Calculated properties

r2SCAN run on NaBC in P6_3/mmc finished: mass density = 2.682 g cm⁻³, average nearest-neighbour interatomic distance = 1.959 angstrom, lattice constant a = 2.808 angstrom, c = 8.306 angstrom, mean Na–neighbor distance (12 nearest neighbors) = 2.634 angstrom
r2SCAN run on Ti8VMo in P4/n, superlattice, 2/2 stacking finished: calculated E_g = 0.00 eV
r2SCAN+rVV10 run on Ni2B in I4/mcm finished: density of states within about 0.4 eV of the Fermi energy = 0.613 states/eV per atom
WC run on BaAu2Al2 in P4/nmm finished: density of states within about 0.4 eV of the Fermi energy = 0.570 states/eV per atom
BEEF-vdW run on NbMoIr2Co4 in C2, superlattice, 2/2 stacking finished: net magnetization = 0.28 μ_B/atom
LDA run on YAgO2 in P6_3/mmc (remark: doubtful: it includes the strain energy of another functional's geometry) finished: enthalpy of formation = -2.52 eV atom⁻¹
AM05 run on CoSi in Pnma finished: density of states within about 0.4 eV of the Fermi energy = 0.540 states/eV per atom
SCAN+rVV10 run on TiO2-II finished: median photon energy hν for optical transitions = 5.573 eV
MACE-MPA-0 (machine-learned potential) run on Pt2AgIn in P4/mmm finished: bulk modulus K = 140 GPa
r2SCAN run on BaFeCoP2 in I-4m2 finished: enthalpy of formation = -0.82 eV atom⁻¹
PBEsol run on MgYCuAs2 in P3m1 finished: enthalpy of formation = -0.83 eV atom⁻¹
PBEsol run on SrZnPF in P4/nmm finished: median photon energy hν for optical transitions = 4.502 eV
r2SCAN run on Fe2CoAl2Ga2 in Cmm2, superlattice, 2/2 stacking finished: enthalpy of formation = -0.11 eV atom⁻¹
PET-OMAD-S (machine-learned potential) run on Zr2TeSe in Pmc21, 1 + 1 superlattice finished: enthalpy of formation = -1.11 eV atom⁻¹
r2SCANh run on GdLuO3 in P3m1, superlattice, 1/1 stacking finished: net magnetization = 1.40 μ_B/atom
TASK run on Pb2Bi2S5, isolated sheet, 2L, θ = 180°, S aligned over a deeper S atom finished: IP = 6.35 eV
HSE06 run on W4B3C3 in C2/m, superlattice, 2/2 stacking finished: calculated E_g = 0.00 eV
PBEsol run on TiNbCo4 in Pmma, superlattice, 2/2 stacking finished: density of states within about 0.4 eV of the Fermi energy = 1.434 states/eV per atom, degree of spin polarisation around E_F = -10.56 %, maximum spin magnetic moment on a single atom = 0.404 μ_B
LDA run on SiS2, isolated sheet finished: electron affinity (EA) = 5.28 eV
PBEsol run on ZnCoPd6 in P-6m2, superlattice, 1/1 stacking finished: mass density = 11.32 g cm⁻³, average nearest-neighbour interatomic distance = 2.678 angstrom, lattice constant a = 5.403 angstrom, c = 4.426 angstrom, mean Zn–neighbor distance (12 nearest neighbors) = 2.703 angstrom, mean Co–neighbor distance (12 nearest neighbors) = 2.697 angstrom
SG4 run on In2SeS in P4/mmm, superlattice, 3/3 stacking finished: density of states within about 0.4 eV of the Fermi energy = 0.459 states/eV per atom
rev-vdW-DF2 run on MgSnSi2O6, isolated sheet (remark: doubtful) finished: IP = 4.97 eV
r2SCAN-L run on VWBC in Pmn2_1, superlattice, 1/1 stacking finished: density of states within about 0.4 eV of the Fermi energy = 0.325 states/eV per atom
HSE06 run on RuSi2 in P4/mmm finished: calculated E_g = 0.00 eV
HSE06 run on MgPbP2 in I-42d finished: lattice constant a = 5.952 angstrom, c = 11.84 angstrom, mass density = 4.649 g cm⁻³, average nearest-neighbour interatomic distance = 2.559 angstrom, mean Mg–neighbor distance (4 nearest neighbors) = 2.546 angstrom
r2SCAN+D3(BJ) run on AlSb in P6_3/mmc finished: calculated E_g = 0.00 eV; vs experimental value: AlSb (F-43m): band gap 1.58 eV (indirect)
r2SCAN run on HfNbMn2 in P4/mmm (remark: doubtful: two programs disagree under PBEsol) finished: n at 589 nm = 4.827, imaginary part of the refractive index at 589 nm = 3.109, imaginary part of the refractive index at 193 nm = 2.860
sX-LDA run on K2Na2PoTe in P4mm, superlattice, 1/1 stacking finished: onset of the high-absorption region (α ≥ 10/μm) = 2.953 eV, reflectance at 589 nm = 17.63 %, n at 589 nm = 2.435, imaginary part of the refractive index at 589 nm = 0.163, n at 193 nm = 1.051, imaginary part of the refractive index at 193 nm = 1.556
PBEsol run on LaCuAuGaGe in Imm2, superlattice, 1/1 stacking finished: average volume per atom = 19.1 A^3/atom
PET-OMAD-S (machine-learned potential) run on Ba2MgCu3Sb2P2 in Pm, 2 + 2 superlattice finished: average volume per atom = 21.3 A^3/atom
SevenNet-0 (machine-learned potential) run on Co2Pt in Pnma finished: enthalpy of formation = -0.06 eV atom⁻¹
r2SCAN run on Pt5Cd in Cmmm finished: enthalpy of formation = -0.16 eV atom⁻¹